DFT results

hexagonal BeNaP(11-20) slab (P6$_3$/mmc), 9.2 Å thick layer | hybrid DFT (HSE06) | valence band maximum below the vacuum level 5.10 eV
orthorhombic Ti$_{13}$Si$_3$ (Pmm2), neutral Ti-site vacancy (V$_{\mathrm{Ti}}$) (site 7 of 9), 32-atom supercell | DFT (r2SCAN) | mean outward relaxation of the nearest neighbours around the defect -0.111 Å | max. displacement of host atoms 1.282 Å
ZrP2O6F2 (P-3m1) | r2SCAN+D3(BJ) (remark: doubtful) | electron effective mass 1.13 mₑ
tetragonal MoSnO$_4$ (I4$_1$md) | DFT-PBEsol (remark: not the ground state) | V/N 11.7 Å^3/atom
PdIn (C2/m), neutral In vacancy (next to 5 In and 6 Pd), 30-atom cell | DFT (r2SCAN) | electronic density of states near the Fermi level (within about 0.4 eV) 0.379 states/eV per atom
cubic CoRhHfSc(110) slab (F-43m), 8.9 Å thick layer | DFT (r2SCAN) | surface energy γ 1.89 J/m^2
orthorhombic ZnMg$_2$O$_3$(010) slab (Cmmm), 6.4 Å thick layer | WC | valence band maximum below the vacuum level 4.48 eV
Cr3Si (Pm-3n), Nb substituting for Cr, 1 in 24 | DFT-PBEsol | electronic density of states near the Fermi level (within about 0.4 eV) 0.669 states/eV per atom
hexagonal SnV(10-10) slab (P6/mmm), 12.5 Å thick layer | DFT (LDA) | work function Φ 4.18 eV
NiAs-type IrSb(11-20) slab, 12.0 Å thick layer | DFT (r2SCAN) | mean nearest-neighbor separation 2.633 Å | height difference between the highest and lowest nuclei in the film 10.36 Å | minimum atomic pair distance r$_{min}$ 2.547 Å
tetragonal RuMoHf$_2$(110) slab (P4/mmm), 4.6 Å thick layer | mBEEF | work function Φ 3.87 eV
triclinic Al$_8$Ga$_2$V(001) slab (P-1), 6.9 Å thick layer | DFT-PBEsol | surface energy γ 1.06 J/m^2
cubic NbCrBa$_2$O$_6$ (Fm-3m) | MACE-MPA-0 (machine-learned potential) (remark: not the ground state) | bulk elastic modulus 150 GPa
tetragonal AlGa$_2$InAs$_4$ (I-42m) | DFT (r2SCAN) | theoretical maximum bandgap in the neighbourhood of the Fermi energy 0.996 eV | theoretical HOMO-LUMO gap 0.996 eV
rhombohedral CdS (R3m), neutral Cd-site vacancy (V$_{\mathrm{Cd}}$) (site 2 of 3), 24-atom cell, S-rich growth conditions | DFT-PBEsol (remark: doubtful) | energy of formation 2.78 eV
monoclinic Al$_3$InP$_2$Sb$_2$ (C2) | PET-OMAD-S (machine-learned potential) | V/N 25.5 Å^3/atom
orthorhombic Al$_2$MoTi(010) slab (Imm2), 8.4 Å thick layer | DFT (r2SCAN) | work function Φ 4.33 eV
Ga2SSeTe (Cm, #8), (0 1 0) face, 9.7 Å thin film | HISS | valence band maximum below the vacuum level 6.36 eV
tetragonal AlPd$_3$ (I4/mcm) | hybrid DFT (HSE06) | electronic density of states near the Fermi level (within about 0.2 eV) 0.299 states/eV per atom
hexagonal TaSi$_2$, substitutional La impurity at the Ta site (La$_{\mathrm{Ta}}$), 1 out of 18 | SG4 (remark: doubtful: it includes the strain energy of another functional's geometry) | substitution energy E$_{sub}$ 3.69 eV
tetragonal W$_2$Ti(001) slab (I4/mmm), 9.5 Å thick layer | HSE12s | theoretical E$_g$ 0.00 eV
AlTa$_3$C$_2$ MAX phase, substitutional Pt impurity at the Al site (Pt$_{\mathrm{Al}}$), 1 out of 8 | BEEF-vdW (remark: doubtful: it includes the strain energy of another functional's geometry) | substitution energy E$_{sub}$ 0.40 eV
monoclinic KGeF$_3$(010) slab (P2$_1$/m), 11.2 Å thick layer | DFT (r2SCAN) | E$_{vac}$ − E$_{CBM}$ 1.39 eV
orthorhombic Al$_2$Co$_3$B$_2$(100) slab (Cmmm), 7.3 Å thick layer | BEEF-vdW (remark: doubtful: it includes the strain energy of another functional's geometry) | surface energy γ 2.77 J/m^2